Computed values

| formula | system | method | result |
|---|---|---|---|
| [Ga(CH3N5)(OH)(H2O)4]2+ cation in aqueous media | octahedral, singlet, ligand bound by 1 ring N, protonated at ring N; ligand, in any protonation state: 5-aminotetrazolate | ωB97M-V/SMD//B3LYP-D4 with no outer waters | Wiberg bond order from Ga to the ligand's ring N 0.45; Wiberg bond order from Ga to hydroxide 0.65; lowest Wiberg bond order from Ga to water 0.35; highest Wiberg bond order from Ga to water 0.36 |
| [Ga(C7H3NO4)(H2O)3]⁺ in aqueous solution | octahedral, singlet, ligand bound by 2 carboxyl O and 1 ring N; ligand, in any protonation state: dipicolinate | ωB97M-V/SMD//B3LYP-D4 with no outer waters | Wiberg bond order from Ga to the ligand's ring N 0.40; Wiberg bond order from Ga to the ligand's carboxyl O 0.43; lowest Wiberg bond order from Ga to water 0.37; highest Wiberg bond order from Ga to water 0.42 |
| [Ga(CHN4)(H2O)5]2+ cation in aqueous media | octahedral, singlet, ligand bound by 1 ring N; ligand, in any protonation state: tetrazolate | ωB97M-V/SMD//B3LYP-D4 with no outer waters | Wiberg bond order from Ga to the ligand's ring N 0.51; lowest Wiberg bond order from Ga to water 0.38; highest Wiberg bond order from Ga to water 0.39 |
| [Ga(CH3N5)2(OH)2(H2O)2]⁺ in aqueous solution | octahedral, singlet, ligand bound by 2 ring N, protonated at ring N ×2; ligand, in any protonation state: 5-aminotetrazolate | ωB97M-V/SMD//B3LYP-D4 with no outer waters | Wiberg bond order from Ga to the ligand's ring N 0.41; Wiberg bond order from Ga to hydroxide 0.59; Wiberg bond order from Ga to water 0.29 |
| triply charged cation [Ga(C2H4N4)(H2O)5]³⁺ in water | octahedral, singlet, ligand bound by 1 ring N, protonated at ring N; ligand, in any protonation state: 3-amino-1,2,4-triazole | ωB97M-V/SMD//B3LYP-D4 with no outer waters | Wiberg bond order from Ga to the ligand's ring N 0.51; lowest Wiberg bond order from Ga to water 0.38; highest Wiberg bond order from Ga to water 0.40 |